With r2SCAN, we obtain for the Cu impurity in the bcc-Mo Σ3(110) twist GB (energetically preferred site, 0.84 nm² of boundary area per solute atom) a solute-to-nearest-Mo distance for the Cu solute of 2.67 Å, a Bader charge of solute Cu of -0.41 e and a Voronoi polyhedral volume of the Cu solute atom of 15.6 Å^3.